Simulation summary

formula; system; functional; remark; segregation energy from its most stable site in bulk Ru (negative if bound) [eV]
F diffusion along the Σ7 (21-30)[0001] symmetric tilt grain boundary in hcp Ru; -; r²SCAN; this method missed its lab check; -2.14
Cu diffusion along the coincidence interface of Ru(0001) with N-terminated wurtzite AlN(000-1); lattices matched 4:3 by surface cells, in-plane rotation 30°, AlN lattice strained to fit by 0.5% and 0.5%; RPBE; "the same calculation in r2SCAN missed its lab check; an idealized interface"; -0.64
O diffusion along the coincidence interface of Ru(0001) with Si-terminated 3C-SiC(111); lattices matched 4:3 by surface cells, in-plane rotation 30°, SiC lattice strained to fit by 1.4% and 1.4%; GGA-PBEsol; "the same calculation in r2SCAN missed its lab check; an idealized interface"; -2.62
interfacial diffusion of Nb at the Ru(0001)/TiN(111) coincidence interface with Ti-terminated TiN; lattices matched 16:13 by surface cells, in-plane rotation 13.9°, TiN lattice strained to fit by 0.3% and 0.3%; r²SCAN; "this method missed its lab check; an idealized interface"; -0.19